DFT results

Mg-doped tetragonal (P42/nmc) Hf0.5Zr0.5O2 with Mg on 3.12% of cation sites and compensating vacancies on 1.56% of O sites, polar-phase (001) in-plane lattice, ε∥ = -3%, this phase in its lowest-energy epitaxial orientation, single quasirandom Zr16Hf15MgO63 supercell by DFT (LDA) (remark: not checked against measurements) → mean optical dielectric constant 5.34
GaN (P63mc, No. 186), Mg interstitial at a perfect basal screw dislocation, Burgers vector 1/3⟨11-20⟩, line along ⟨11-20⟩, core structure: shuffle set, in the middle of a six-membered ring, one defect per 12.7 Å of line by DFT (r2SCAN) (remark: this method missed its lab check in Si) → dislocation binding energy with the Fermi level at the middle of the band gap, positive if attractive, defect charge +2 in the bulk and 0 at the dislocation core 1.79 eV, defect–dislocation binding energy for q = +2, positive for attraction 1.37 eV
the aqueous cleavage of the Ge-O bond of Ge(OH)3-OGeH3 (a cluster model of GeO2) by HCl, 3 further explicit waters, etchant at 1 mol/L, its parts already together, associative path by PBE0-D3(BJ)/SMD//B3LYP-D4 (remark: this method missed its lab check; the change with temperature is unreliable) → log10 of the pseudo-first-order Eyring rate constant per bond in s⁻¹ at 80 °C and 1 mol/L preassociated etchant 6.8
HfZrO4 (Pc, No. 7), Sr_Hf, atomically ordered alloy, global-minimum geometry for each charge state q by hybrid DFT (HSE06) (remark: not checked against measurements) → (2−/0) CTL above the VBM 1.20 eV, ∂(ε(0/-2) − E_VBM)/∂P 0 meV/GPa, linear pressure coefficient of E_CBM − ε(0/-2) 11 meV/GPa
4H-SiC (P63mc), Mo migration by the interstitial mechanism, path: the lowest for long-range travel within one plane, charge +1 by hybrid DFT (HSE06) (remark: a rival form or path lies close; the supercell may bias an open shell's anisotropy; not checked against measurements) → lowest principal value of the elastic dipole difference, saddle point minus orientation-averaged ground state (positive = expansive) -3.3 eV, intermediate principal component of the activation elastic dipole, saddle point minus orientation-averaged ground state (positive if it expands the crystal) 8.0 eV, largest principal value of the saddle-point elastic dipole tensor relative to the orientationally averaged ground-state dipole tensor (positive for lattice expansion) 16.4 eV
(001) facet of CuCl2, reaction CuBr* + Cl* + HBr(g) → CuBr2* + HCl(g) at a top Cu atom (originally bonded to 4 Cl), 1.67 nm² supercell by HSE06-D3(BJ)//r2SCAN+rVV10 (remark: not checked against measurements; a lower magnetic state may exist) → ΔE_uptake of the ligand -0.20 eV
bare TiN(100) substrate compared with an amorphous Si3N4 substrate exposing 4.3 NH2 and 4.3 NH sites per nm², initial uptake of RuO4 after the inhibitor trimethoxy(phenyl)silane (100 Pa; a full layer wherever it stays), precursor gas at 10 Pa by transition-state theory on optB88-vdW//r2SCAN+rVV10 (no better than guessing on published processes) (remark: r2SCAN+rVV10 missed its lab check on sticking probabilities; first steps on ideal surfaces, not a film's selectivity; one patch of a glass that a learned potential made; the limits are for a further step that takes 1 s or no time; the slab has a lower form; this approach missed its lab check on selectivity; uptake on TiN(100) may be too high) → log₁₀ of uptake rate on TiN(100) over Si3N4 (lower limit, 350 °C) 6.7, upper bound of the log10 uptake-rate ratio of TiN(100) to Si3N4 at 350 °C 8.4
TiO2 in the rutile structure with Ti partially replaced by Al and Ta (1 and 1, respectively, in 8 formula units), SnO2-clamped (110) epitaxial film, most stable arrangement identified, space group Cm by DFT (LDA) (remark: not checked against measurements; functionals give different space groups; for one orientation of the dopants) → strain energy referenced to the fully relaxed, stress-free cell 344.2 meV per formula unit, average in-plane stress σ_avg (> 0 for tension) 20.3 GPa, basal-parameter misfit strain imposed on the film plane (+ tensile, − compressive) 3.82 %, in-plane film strain due to the mismatch in c (positive if tensile) 8.99 %
amorphous SiO2 with one OH group to six Si (modelled as Si36O75H6), one CO2 molecule, at one cell's lowest site, centred 3.02 Å from the nearest atom of the undisturbed glass, closest contact O to O 2.83 Å by r2SCAN+rVV10 (remark: not checked against measurements; the glass is a bond-switching model) → solution energy (relative to the free gas, negative if bound) -0.40 eV, zero-point correction to the dissolution energy 0.03 eV
NH3 + Cl → NH2 + HCl reaction with all species adsorbed on Al/Ir-terminated IrAl(110) by harmonic transition-state theory on r2SCAN+rVV10//rev-vdW-DF2 (remark: the same calculation in rev-vdW-DF2 missed its lab check on barriers) → log10 of the reverse rate coefficient in s⁻¹ per surface site at 300 °C, for unit coverages of the reacting species 10.7
amorphous Ga2O3, Ga atom (bonded to 4 O; 3.69 Å from the defect) (the lower in coupling of 2 such) at an O vacancy holding two H (charge +2; as one H on metal and a hydroxyl; the missing O was bonded to 4 Ga; nearest metals Ga at 1.8 Å, Ga at 2.1 Å, Ga at 2.2 Å, Ga at 2.4 Å and Ga at 3.3 Å) by LAK on r2SCAN geometries (remark: such values missed their lab check; a learned potential made the glass) → C_Q (e²qQ/h) of ⁷¹Ga -19.0 MHz
NH2/H-terminated AlN(10-10), with one NH2 per surface Al and one H per surface N, reaction N-H* + SiH(NMe2)3 → N-SiH(NMe2)2* + HNMe2 (first ligand exchange), 0.93 nm² supercell by ωB97M-V//r2SCAN+rVV10 (remark: not checked against measurements) → E_ads before reaction (negative = bound) -0.78 eV, reaction energy from separated reactants to separated products, best site found -0.54 eV
the gas-phase dissociation BH2(AsH3)⁺ → BH(AsH3) + H⁺ by ωB97M-V//ωB97X-D3(BJ) (remark: not checked against measurements; a ground state's spin is unsure; a species has a lower, rearranged form) → dissociation energy D_0 11.34 eV
α-Al2O3 (R-3c), interstitial Ir, net spin 1 μB at charge 0 and 0 μB at charge -1, in a metastable form at charge 0 by DFT (r2SCAN) (remark: one charge is never the lowest (negative U)) → configuration-coordinate difference ΔQ between the q = 0 and q = -1 equilibrium geometries 5.09 amu^½ Å, max. atomic displacement, 0/-1 0.35 Å
α-Si3N4, As_N, 6c site, 3-fold coordinated by silicon, average site–Si distance 1.73 Å by DD-RSH-CAM → (+/2+) CTL above the VBM 1.58 eV, (+/2+) CTL below the CBM 5.67 eV, (0/+) CTL above the VBM 1.90 eV, (0/+) CTL below the CBM 5.35 eV, (2−/0) CTL above the VBM 5.60 eV, (2−/0) CTL below the CBM 1.65 eV
one Mo atom on free-standing monolayer 1H-MoS2 with one S vacancy in the upper face, at 2% biaxial tension by HSE06+rVV10 on r2SCAN+rVV10 geometries (remark: the same calculation in r2SCAN+rVV10 missed its lab check; the top is a crossing of two electronic states) → saddle-point energy for permeation relative to the free atom -1.24 eV, energy difference between the penetration transition state and an adatom on the pristine sheet, positive if the transition state is higher 0.24 eV
amorphous mixed oxide of indium, gallium and zinc in the atomic proportions 5:1:3, Ga atom (bonded to 4 O; 2.46 Å from the defect) at interstitial H (charge -1; as a hydroxyl; nearest metals Zn at 2.4 Å, Ga at 2.5 Å, In at 2.6 Å, In at 2.7 Å and In at 2.8 Å) by LAK on r2SCAN geometries (remark: such values missed their lab check; a learned potential made the glass; metals trap two of the electrons, and in HSE06 such forms are almost never as stable as charge +1) → C_Q (e²qQ/h) of ⁷¹Ga 21.4 MHz
bare Ru(0001) slab, N atom (bonded to 3 F, and to Ru of the surface) of intact adsorbed NF3, at a coverage of 0.99/nm² by PBEsol ΔSCF on r2SCAN+rVV10 geometries (remark: its lab check passed, but had no case like this; at best metastable, as a reacted form is lower) → binding energy of the N 1s photoemission line (zero at the Fermi level, calibrated using one measured line) 404.38 eV
GeSi3 (P-4m2, No. 115), Au_Ge, chemically ordered alloy by DD-RSH-CAM (remark: this method missed its lab check) → q_max (stable charge states) 1 e, lower end of the stable charge-state range -1 e
reaction in which peracetic acid oxidizes the Si–Ge bond of the SiGe model cluster SiH2(OH)–GeH3 in water, with 3 extra water molecules treated explicitly, 1 mol L⁻¹ etchant, oxidation via a multistep mechanism by LC-ωPBE-D3(BJ)/SMD//B3LYP-D4 (remark: this method missed its lab check; the change with temperature is unreliable; ωB97M-V's barriers for Ge and SiGe are far above those from measured etch rates) → lg(k/s⁻¹) per bond from Eyring theory at 80 °C and c(etchant) = 1 mol/L -3.6
zincblende ZnO with 25% Sr cation substitution, 0 GPa, Zn36Sr12O48 quasirandom supercell, single configuration by DFT (PBEsol) (remark: not checked against measurements) → a 4.752 Å
amorphous In-Zn-O with In:Zn = 1:1, metal atom (of those within 4 Å) whose 1s level changes most at an O vacancy (charge +2) by r2SCAN ΔSCF (remark: not checked against measurements; a learned potential made the glass; some sites aren't minima in HSE06; some sites include a lasting rearrangement of the glass) → dispersion (1 s.d.) of indium 3d core-level shifts among the 7 such sites occupied by indium 0.28 eV
TiN (Fm-3m), randomly placed C atoms on N sites, 12.0 per 100 lattice sites, or 24% of the N sites by DFT (PBEsol) → Fermi-level DOS per atom 0.37 states/(eV atom)
amorphous mixed oxide of indium, gallium and zinc in the atomic proportions 2:1:1, O atom (neighbours Zn at 1.99 Å (which has 4 O), In at 2.08 Å (5 O), In at 2.08 Å (5 O); 2.75 Å from the defect) at an O vacancy (charge 0; the missing O was bonded to 1 In and 2 Ga; nearest metals Ga at 1.6 Å, Ga at 1.6 Å, In at 2.1 Å, Zn at 3.2 Å and In at 3.2 Å), broadened by 1 eV, energy scale aligned to the experimental peak of ZnO by LAK with a full core hole on r2SCAN geometries (remark: such values missed their lab check; a learned potential made the glass) → O K-edge absorption onset at a cross section of 0.25 Mb 530.94 eV, intensity-weighted mean energy of the O K-edge absorption (528–548 eV) 537.81 eV, E_peak (O K-edge XAS, peak 1 of 3) 531.9 eV, E_peak (O K-edge XAS, 2nd of 3 peaks) 535.0 eV, energy of the 3rd of 3 absorption maxima at the oxygen K edge 537.4 eV
amorphous InGaZnO4, O atom (bonded to 1 In and 2 Ga at 1.83 to 2.24 Å), defect-free, quenched sample 1 by HSE06 on r2SCAN geometries (remark: such values missed their lab check; a learned potential made the glass) → C_Q(¹⁷O) 5.87 MHz
the gas-phase reaction SeMePh → SeMe + Ph by CCSD(T)//PBE0-D3(BJ) (remark: not checked against measurements) → BDE at 298 K 311.6 kJ/mol
hcp Re, crystal structure from r2SCAN by DFT (r2SCAN) (remark: the lattice has imaginary phonons at 295 K in one or more functionals) → average carrier speed at the Fermi level 7.19 ×10⁵ m/s
the Σ29 (520)[001] symmetric tilt grain boundary in fluorite CoSi2 by LDA + Landauer transport (remark: the same calculation in r2SCAN missed its lab check on pure metals' clean boundaries; its magnetic state is unsure) → RA 2.01 fΩ m², mean electron reflection probability 62.0 %, Landauer conductance per unit area 0.3081 ×10¹⁵ S/m²
amorphous In-Zn-O with In:Zn = 2:1, In atom (bonded to 6 O; 3.68 Å from the defect) at an O vacancy holding one H (charge -1; as H on metal; the missing O was bonded to 3 In and 1 Zn; nearest metals Zn at 1.8 Å, In at 1.8 Å, In at 2.2 Å, Zn at 2.9 Å and In at 3.2 Å) by DFT (r2SCAN) (remark: not checked against measurements; a learned potential made the glass; it may ionize in a larger cell; metals trap two of the electrons, and in HSE06 such forms are almost never as stable as charge +1; without the cell's charged background, about 0.2 eV higher per unit of positive charge; with the core hole its sign may differ) → initial-state indium 1s core-electron binding energy minus its mean value in the film without defects 0.00 eV, initial-state contribution to the In 1s binding energy shift, referenced to the same atom with no defect present 0.04 eV
Rh (Fm-3m, No. 225), 1/2[1-10](111) slip by RPBE on r2SCAN geometries (remark: not checked against measurements) → unstable stacking fault energy γ_usf with in-plane relaxation also allowed 433 mJ/m²
dissociation of an isolated NHBr molecule into NBr and H⁻ upon capture of a free electron by B2GP-PLYP-D3(BJ)//ωB97X-D3(BJ) (remark: not checked against measurements) → 0 K thermochemical limit for the reaction 2.83 eV
gas-phase EI fragmentation TaCl3Br + e⁻ → [TaCl3]⁺ + Br + 2e⁻ by CCSD(T)//ωB97X-D3(BJ) (remark: not checked against measurements) → 0 K thermochemical limit for the reaction 11.19 eV